First-principles data

## Al2C3Ti5 MAX phase
DFT-PBEsol results
theoretical E_gap: 0.00 eV

## (2 1 0) Nb4Sb4Ta surface (space group No. 87)
DFT-r2SCAN results
remark: perhaps lowered by a distortion
surface energy γ: 0.95 J m⁻²